Computed values

* dissociative ionization of gas-phase SnCl(NH2)3 by electron impact to give Sn(NH2)3⁺ + Cl + 2e⁻: ωB97M-V//ωB97X-D3(BJ) (remark: not checked against measurements; a structure keeps a stray imaginary mode) thermochemical onset at 0 K 10.50 eV
* the gas-phase dissociative electron attachment e⁻ + TiCl2(OH) → TiCl2 + OH⁻: r2SCAN-D4//ωB97X-D3(BJ) (remark: not checked against measurements) thermochemical onset at 0 K 3.42 eV
* gas-phase dissociative electron attachment e⁻ + Sn(OtBu)4 → Sn(OtBu)3⁻ + OtBu: PBE0-D3(BJ)//ωB97X-D3(BJ) (remark: not checked against measurements) thermochemical onset at 0 K 0.31 eV
* the gas-phase dissociative electron attachment e⁻ + C2H5F → CH2F + CH3⁻, parent molecule: fluoroethane: CCSD(T)//ωB97X-D3(BJ) (remark: not checked against measurements) thermochemical onset at 0 K 3.85 eV
* the gas-phase dissociative electron attachment e⁻ + IrHCl2 → IrHCl⁻ + Cl: CCSD(T)//ωB97X-D3(BJ) (remark: not checked against measurements) thermochemical onset at 0 K 1.05 eV
* the gas-phase dissociative ionization e⁻ + HfO(OH) → Hf(OH)⁺ + O + 2 e⁻: r2SCAN-D4//ωB97X-D3(BJ) (remark: not checked against measurements) thermochemical onset at 0 K 14.13 eV
* reaction WCl2Br3(g) + e⁻ → WCl2Br2⁺(g) + Br⁻(g) + e⁻: PBE0-D3(BJ)//ωB97X-D3(BJ) (remark: not checked against measurements) thermochemical onset at 0 K 6.78 eV
* GeFI2⁻ + F dissociation channel of electron attachment to an isolated GeF2I2 molecule: r2SCAN-D4//ωB97X-D3(BJ) (remark: not checked against measurements) thermochemical onset at 0 K 1.19 eV
* gas-phase dissociative electron attachment e⁻ + TaMeCl4 → TaCl4⁻ + CH3: r2SCAN-D4//ωB97X-D3(BJ) (remark: not checked against measurements; a ground state's spin is unsure) thermochemical onset at 0 K 0.56 eV
* the gas-phase dissociative electron attachment e⁻ + CClI → CI + Cl⁻: r2SCAN-D4//ωB97X-D3(BJ) (remark: not checked against measurements) thermochemical onset at 0 K -0.13 eV
* gas-phase dissociative electron attachment e⁻ + Zr(NMe2)(OH) → Zr(NMe2) + OH⁻: ωB97M-V//ωB97X-D3(BJ) (remark: not checked against measurements; a ground state's spin is unsure; spin-contaminated) thermochemical onset at 0 K 3.73 eV
* gas-phase dissociative ionization e⁻ + HfCl(OMe) → HfCl⁺ + OCH3 + 2 e⁻: ωB97M-V//ωB97X-D3(BJ) (remark: not checked against measurements; the spin-orbit correction may lower a closed shell slightly too much; spin-contaminated) thermochemical onset at 0 K 12.30 eV
* gas-phase dissociative electron attachment e⁻ + nPrNH2 → NH2CH2CH2⁻ + CH3, parent molecule: propylamine: r2SCAN-D4//ωB97X-D3(BJ) (remark: not checked against measurements) thermochemical onset at 0 K 3.32 eV
* gas-phase ion-pair formation e⁻ + Ga(NEt2) → Ga⁻ + NEt2⁺ (rearranged) + e⁻: PBE0-D3(BJ)//ωB97X-D3(BJ) (remark: not checked against measurements; an atom's spin-orbit lowering may be too small) thermochemical onset at 0 K 7.82 eV
* gas-phase dissociative electron attachment e⁻ + In(NMe2) → In⁻ + NMe2: ωB97M-V//ωB97X-D3(BJ) (remark: not checked against measurements; an atom's spin-orbit lowering may be too small) thermochemical onset at 0 K 2.18 eV
* gas-phase ion-pair formation e⁻ + GaMe(NMe2)2 → GaMe(NMe2)⁺ + NMe2⁻ + e⁻: B2GP-PLYP-D3(BJ)//ωB97X-D3(BJ) (remark: not checked against measurements) thermochemical onset at 0 K 8.82 eV
* appearance of Cl⁺ from gaseous CH3Cl under electron impact (co-products: CH3 + 2 e⁻): ωB97M-V//ωB97X-D3(BJ) thermochemical onset at 0 K 16.57 eV
* appearance of Cl⁺ from gaseous WF3Cl2 under electron impact (co-products: WF3Cl + 2 e⁻): B2GP-PLYP-D3(BJ)//ωB97X-D3(BJ) (remark: not checked against measurements; a ground state's spin is unsure) thermochemical onset at 0 K 16.31 eV
* reaction IrOF(g) + e⁻ → IrF⁺(g) + O⁻(g) + e⁻: r2SCAN-D4//ωB97X-D3(BJ) (remark: not checked against measurements; includes a large, rough spin-orbit shift) thermochemical onset at 0 K 14.05 eV
* gas-phase ion-pair formation e⁻ + AlH3(NCMe) → AlH2(NCMe)⁺ + H⁻ + e⁻, NCMe: acetonitrile: r2SCAN-D4//ωB97X-D3(BJ) (remark: not checked against measurements) thermochemical onset at 0 K 8.14 eV
* the gas-phase ion-pair formation e⁻ + OiPr → iPr⁺ + O⁻ + e⁻, parent molecule: isopropoxyl radical: ωB97M-V//ωB97X-D3(BJ) (remark: not checked against measurements) thermochemical onset at 0 K 9.74 eV
* gas-phase dissociative ionization e⁻ + HfCp2(OH)2 → HfCp(OH)2 + Cp⁺ + 2 e⁻: ωB97M-V//ωB97X-D3(BJ) (remark: not checked against measurements) thermochemical onset at 0 K 12.05 eV
* the gas-phase ion-pair formation e⁻ + TiCp(OH)2 → TiCp(OH)⁺ + OH⁻ + e⁻: ωB97M-V//ωB97X-D3(BJ) (remark: not checked against measurements) thermochemical onset at 0 K 9.18 eV
* gas-phase dissociative ionization e⁻ + MeCN → CMe⁺ + N + 2 e⁻, parent molecule: acetonitrile: r2SCAN-D4//ωB97X-D3(BJ) thermochemical onset at 0 K 17.66 eV
* gas-phase dissociative electron attachment e⁻ + SnF4(OMe2) → SnF3(OMe2)⁻ (as loosely held pieces) + F: ωB97M-V//ωB97X-D3(BJ) (remark: not checked against measurements) thermochemical onset at 0 K 0.96 eV
* gas-phase dissociative electron attachment e⁻ + GeCl3(OPh) → GeCl3 + OPh⁻: PBE0-D3(BJ)//ωB97X-D3(BJ) (remark: not checked against measurements) thermochemical onset at 0 K 0.51 eV
* gas-phase dissociative attachment (e + SiH2(CF3) → CF3⁻ + SiH2): B2GP-PLYP-D3(BJ)//ωB97X-D3(BJ) (remark: not checked against measurements) thermochemical onset at 0 K 0.97 eV
* gas-phase dissociative ionization e⁻ + SiHMe(OEt) → SiHMe⁺ + OEt + 2 e⁻: r2SCAN-D4//ωB97X-D3(BJ) (remark: not checked against measurements; a structure keeps a stray imaginary mode) thermochemical onset at 0 K 11.93 eV
* gas-phase dissociative ionization e⁻ + HiPr-amd → (CH3)2CHNC(CH3)NH⁺ (rearranged) + iPr + 2 e⁻, parent molecule: N,N'-diisopropylacetamidine: PBE0-D3(BJ)//ωB97X-D3(BJ) thermochemical onset at 0 K 8.97 eV
* the gas-phase ion-pair formation e⁻ + WF3Cl3 → WF2Cl3⁺ + F⁻ + e⁻: B2GP-PLYP-D3(BJ)//ωB97X-D3(BJ) (remark: not checked against measurements) thermochemical onset at 0 K 9.31 eV
* the gas-phase dissociative electron attachment e⁻ + SbF2Cl → SbFCl⁻ + F: ωB97M-V//ωB97X-D3(BJ) (remark: not checked against measurements; a ground state's spin is unsure) thermochemical onset at 0 K 3.10 eV
* gas-phase reaction e + Sn(NH2) → NH2⁺ + Sn + 2e: PBE0-D3(BJ)//ωB97X-D3(BJ) (remark: not checked against measurements; an atom's spin-orbit lowering may be too small) thermochemical onset at 0 K 14.07 eV